crystal & system & functional & remark & result \\
\hline
a-SiAlON (27.7 at.% Si, 11.3 at.% Al, 38.4 at.% O and 22.6 at.% N) & - & r²SCAN & a learned potential made the glass & formation energy -2.181 eV/atom \\
amorphous Ge28Si10Ga5Te29.1S27.9 & - & r2SCAN+D3 & a learned potential made the glass & formation energy -0.210 eV/atom \\
amorphous yttrium tantalum titanium oxide (Ta/(Y+Ta+Ti) = 0.36, Ti/(Y+Ta+Ti) = 0.25) & - & r2SCAN+rVV10 & a learned potential made the glass & mean Born charge (O) -2.42 e; mean Born charge (Ta) 5.82 e; mean Born charge (Ti) 4.54 e; mean Born charge (Y) 4.06 e \\
amorphous tantalum silicon germanium oxide (Si/(Ta+Si+Ge) = 0.18, Ge/(Ta+Si+Ge) = 0.08) & - & r2SCAN+rVV10 & a learned potential made the glass & harmonic heat capacity (100 K) 0.138 J/(g K); harmonic heat capacity (150 K) 0.204 J/(g K); harmonic heat capacity (200 K) 0.255 J/(g K); harmonic heat capacity (250 K) 0.295 J/(g K); harmonic heat capacity (300 K) 0.326 J/(g K); harmonic heat capacity (400 K) 0.369 J/(g K) \\
Fe-B-Ga amorphous alloy (12 at.% B and 6 at.% Ga, balance Fe) & - & r²SCAN & a learned potential made the glass & harmonic heat capacity (100 K) 0.233 J/(g K); harmonic heat capacity (150 K) 0.326 J/(g K); harmonic heat capacity (200 K) 0.379 J/(g K); harmonic heat capacity (250 K) 0.410 J/(g K); harmonic heat capacity (300 K) 0.430 J/(g K); harmonic heat capacity (400 K) 0.453 J/(g K) \\
W-Mo-Si amorphous alloy (31 at.% Mo and 19 at.% Si, balance W) & - & r²SCAN & a learned potential made the glass; not converged & thermopower at 300 K -0.2 μV/K \\
a-SiSrON (27.8 at.% Si, 12.5 at.% Sr, 43 at.% O and 16.7 at.% N) & - & HSE & a learned potential made the glass & calculated gap with tail states 4.143 eV \\
amorphous Si70La25Mg5 oxynitride with 51% N & - & r²SCAN & a learned potential made the glass & static dielectric constant 13.020 \\
amorphous aluminum strontium zirconium oxide (Sr/(Al+Sr+Zr) = 0.15, Zr/(Al+Sr+Zr) = 0.11) & - & r2SCAN+rVV10 & a learned potential made the glass; this method failed its lab check; its conductivities tend to be low & Allen-Feldman thermal conductivity (600 K) 1.24 W/(m K) \\
a-ZrAlO (atomic ratio Zr:Al:O = 18.2:18.2:63.6) & C_O, ⟨…⟩ over sites & HSE & this method failed its lab check; a learned potential made the glass & transition level above valence band (0/-2) 3.51 eV; transition level below conduction band (0/-2) 1.76 eV; transition level above valence band (+2/-1) 3.19 eV; transition level below conduction band (+2/-1) 2.08 eV; transition level above valence band (+1/-2) 3.38 eV; transition level below conduction band (+1/-2) 1.89 eV \\
amorphous Zr60Sr40 oxide & - & r2SCAN+rVV10 & a learned potential made the glass; this method failed its lab check; its conductivities tend to be low & Allen-Feldman thermal conductivity (100 K) 0.432 W/(m K); Allen-Feldman thermal conductivity (150 K) 0.579 W/(m K); Allen-Feldman thermal conductivity (200 K) 0.679 W/(m K); Allen-Feldman thermal conductivity (250 K) 0.747 W/(m K); Allen-Feldman thermal conductivity (400 K) 0.848 W/(m K); Allen-Feldman thermal conductivity (500 K) 0.878 W/(m K) \\
amorphous tantalum silicon oxide (Ta0.84Si0.16O2.42) & - & r2SCAN+rVV10 & a learned potential made the glass; this method failed its lab check; its conductivities tend to be low & Allen-Feldman thermal conductivity (100 K) 0.338 W/(m K); Allen-Feldman thermal conductivity (150 K) 0.446 W/(m K); Allen-Feldman thermal conductivity (200 K) 0.522 W/(m K); Allen-Feldman thermal conductivity (250 K) 0.578 W/(m K); Allen-Feldman thermal conductivity (400 K) 0.679 W/(m K); Allen-Feldman thermal conductivity (500 K) 0.715 W/(m K) \\